Computed values

The band of the bend of OH bonded to Hf and Si (one mode per cell) at the reacting site after the step Al-O-H* + HfCl4 → Al-O-HfCl3* + HCl (earlier: AlMe3 monomer binds at O-H and loses Me as CH4, then H2O replaces the grafted group's Me with OH, releasing CH4 (twice)) on α-cristobalite SiO₂(101) slab bearing 4.9 single silanols (≡Si-OH) per square nanometer of surface (in-plane cell area of 1.6 nm²) was studied in r2SCAN+rVV10 (remark: not checked against measurements; the product may have lower forms), where its infrared intensity (per cell, field normal to the surface) equals 84 km/mol. Within r2SCAN+rVV10, the band of the Hf-Cl stretch of Cl bonded to Hf (one mode per cell) at the reacting site after the step HfCl4 → HfCl3* + Cl* on bare GaN(101̄0) surface (in-plane cell area of 1.0 nm²) (remark: not checked against measurements; the product may have lower forms; less sure, as it couples to atoms that were held) is found to have an infrared intensity (per cell, field normal to the surface) of 24 km/mol. The band of the wag of SiH2 bonded to N and O (one mode per cell) at the reacting site before the step O-SiH2(NHtBu)* + H2O → O-SiH2(OH)* + tBuNH2 (earlier: SiH2(NHtBu)2 binds at O-H and loses NHtBu as tBuNH2) on a-InGaZnO₄ with 6.9 surface OH sites per nm² (in-plane cell area of 1.2 nm²) was studied in PBEsol (remark: not checked against measurements; one small patch, and a learned potential made the glass; rough, from few k-points), where its infrared intensity (per cell, summed over both in-plane directions) equals 420 km/mol. The band of the bend of GeH bonded to Ge and two Si (2 modes per cell) at the reacting site after the step SbH3(g) → SbH2* + H* (at the two atoms of one dimer (bare Ge and bare Ge)) on otherwise H-covered Si(001)-2×1 (2.4 nm² cell) was studied in r2SCAN+rVV10 (remark: not checked against measurements; the product may have lower forms), where its infrared intensity (per cell, field normal to the surface) equals 0.5 km/mol. Within rev-vdW-DF2, the band of the Cu-O stretch of O bonded to three Cu and Hf (mixed with the symmetric Hf-O stretch of O bonded to three Cu and Hf; the higher in wavenumber of 2 such; one mode per cell) at the reacting site after the step HfCl4 → HfCl3* + Cl* on bare Cu2O(111) (1.2 nm² cell) (remark: not checked against measurements; another termination may be more stable; the product may have lower forms) is found to have an infrared intensity (per cell, field normal to the surface) of 66 km/mol. Within PBEsol, the band of the rock of CH2 bonded to C and Si (mixed with the Si-C stretch of CH2 bonded to C and Si; the lower in wavenumber of 2 such; one mode per cell) at the reacting site after the step O-H* + Si(nPr)Cl3 → O-Si(nPr)Cl2* + HCl on hydroxylated α-Al₂O₃(0001) slab bearing 15.3 bridging OH per square nanometer of surface (in-plane cell area of 1.4 nm²) (remark: not checked against measurements; the product may have lower forms) is found to have an infrared intensity (per cell, field normal to the surface) of 16 km/mol. Within PBEsol, the band of the antisymmetric C-H stretch of CH3 bonded to Si (6 modes per cell) at the reacting site after the step O-H* + SiMe3(NMe2) → O-SiMe3* + HNMe2 on Si₀.₅Ge₀.₅(100) surface with OH on the dimer Si and H on the dimer Ge, in a zigzag pattern along each row (in-plane cell area of 1.2 nm²) (remark: not checked against measurements; one random arrangement of the alloy; the product may have lower forms; rough, from few k-points) is found to have an infrared intensity (per cell, summed over both in-plane directions) of 30 km/mol. The band of the bend of CH bonded to two C and two Mo (mixed with the C-C stretch of CH bonded to two C and two Mo; C-C stretch of CH bonded to two C and Mo; the 5th highest in wavenumber of 7 such; one mode per cell) at the reacting site before the step C5H5* + H* → CpH (earlier: CpH dissociates at a bond to H) on bare molybdenum (110) substrate (in-plane cell area of 1.1 nm²) was studied in rev-vdW-DF2 (remark: not checked against measurements), where its infrared intensity (per cell, field normal to the surface) equals 3.4 km/mol.